Relaxed structures from a DFT study of a free-standing 0.44 nm thick (100) film of TaN (Fm-3m); 2 atomic layers

They can include metastable forms, forms that only their symmetry keeps from distorting, and reference structures, such as a clean host or a free molecule. Many lattices were held, and may come from another functional.

A film (2 N and 2 Ta atoms), relaxed in PBEsol:
4
Lattice="3.111 0 0 0 3.111 0 0 0 17.2" pbc="T T F"
N 0 0 7.392
Ta 1.556 1.556 7.634
Ta 0 0 9.566
N 1.556 1.556 9.808

A film (2 N and 2 Ta atoms), relaxed in r2SCAN:
4
Lattice="3.111 0 0 0 3.111 0 0 0 17.2" pbc="T T F"
N 0 0 7.355
Ta 1.556 1.556 7.636
Ta 0 0 9.564
N 1.556 1.556 9.845
